DFT results

| Crystal | Case | Method | Remark | Formation energy (charge -1) [eV] |
|---|---|---|---|---|
| interstitial O in amorphous In-Ga-Zn oxide (In:Ga:Zn = 2:1:3) | at a site where it rests at charge 0 as a peroxide ion, with O bonded to Zn at 1.95 Å, Zn at 2.13 Å, In at 2.24 Å, and O bonded to Zn at 2.02 Å, Ga at 2.16 Å, Zn at 2.47 Å, Fermi level at the conduction band minimum, against ½O2 | HISS | a learned potential made the glass; not checked against measurements, and a related check on crystals missed; a single hole may be bound too weakly; one site in one model; a lower form of another sort isn't counted | 0.56 |